Computed values

compound & system & functional & remark & result \\
\hline
aqueous-phase reaction of H2O with SiH(SiH$_{3}$)$_{2}$-SiH$_{3}$ (Si cluster model) that breaks the Si-Si bond & 1 further explicit water, in pure water, direct path with no adduct & ωB97M-V/C-PCM//B3LYP-D4 & this method missed its lab check; the change with temperature is unreliable; a structure keeps a stray imaginary mode & log10 of the pseudo-first-order Eyring rate constant per bond in s⁻¹ at 80 °C in pure water -12.8; log10 of the pseudo-first-order Eyring rate constant per bond in s⁻¹ at 160 °C in pure water -9.3 \\
aqueous silicon–silicon bond oxidation in the SiF$_{3}$–SiH(SiH$_{3}$)$_{2}$ cluster model of Si with peracetic acid as the oxidizer & stepwise oxidation mechanism, 3 additional explicit waters, etchant concentration 1 mol/L & r2SCAN-D4/SMD//B3LYP-D4 & this method missed its lab check; the change with temperature is unreliable & log₁₀(k$_{TST}$/s⁻¹) per bond (80 °C, [etchant] = 1 M) 7.8 \\